Computed values

r2SCAN ΔSCF on r2SCAN+rVV10 geometries predicts that a surface Ir atom (bonded to 9 Ir, and to 2 C of the adsorbate; 0.2 Å above the adsorbate-free surface's top heavy atom; one of 2 alike) beside reacted MgCp2 (split into C5H5Mg (on Ir) and C5H5 (on Ir)) on bare Ir(111) surface (θ = 0.98 nm⁻²) (remark: its lab check passed, but had no case like this; other products may be lower) has a BE(Ir 4f7/2) relative to the Fermi edge with single-line experimental calibration of 60.62 eV, a XPS chemical shift of Ir 4f7/2 from the substrate component of -0.19 eV, an initial-state term of ΔE_B(Ir 4f7/2) relative to the substrate line of -0.37 eV and a final-state component of the Ir 4f7/2 CLS (referenced to the substrate line) of 0.18 eV.